Simulation summary

| crystal | space group | system | method | remark | ¹⁷⁷Hf principal hyperfine coupling constant (smallest in magnitude) [MHz] | ¹⁷⁷Hf HFC principal value A<sub>ii</sub> (second largest in magnitude) [MHz] | hafnium-177 hyperfine interaction tensor eigenvalue farthest from zero [MHz] |
|---|---|---|---|---|---|---|---|
| monoclinic HfO<sub>2</sub> | P2<sub>1</sub>/c | Zr-W pair (Zr<sub>Hf</sub>–W<sub>Hf</sub>), charge 0, spin 1, about C1 symmetry, nucleus: Hf with 7 O at 2.05 to 2.24 Å, 3.42 Å from the atom with the most spin | HSE06 | hardly checked against measurements for such a metal; the isotropic part lacks core polarization | 4.81 | 5.21 | 5.61 |